DFT results

Crystal, Symmetry, Case, Method, Result
Pb4CdSTe4, R-3m, +1.6% biaxial strain in the (0001) plane, hybrid DFT (HSE06), average volume per atom 32 Å³ per atom
Ta2NbMoP4, P3m1, -, PBEsol+DMFT, long-time d-shell moment in the paramagnet (maximum over sites) 0.099 Bohr magnetons; maximum instantaneous local moment of a d shell 1.739 Bohr magnetons; quasiparticle mass enhancement 1.063
CdSnAsSb, R3m, +3% uniaxial strain along [0001], DFT (PBEsol), average volume per atom 32 Å³ per atom
Zr6BSi2, P-62m, -, DFT (PBEsol), ΔHf -0.7 eV per atom
lithium hexafluorogermanate (Li2GeF6), P-31m, -, DFT (r2SCAN), static dielectric constant 7
Sb2OSe2, C2/m, -, HLE16, average electronic part of the relative permittivity 8.568; static refractive index n(0) averaged over directions 2.927
Ca2MgNAs, P4/mmm, cell parameters taken from Ca2MgNSb, DFT (r2SCAN), calculated VBM–CBM gap 0.0 eV
ordered InAs0.8Sb0.2, R3m, uniaxial strain ε = -0.75% along [11-20], PET-MAD-S 1.6 (machine-learned potential), average volume per atom 30 Å³ per atom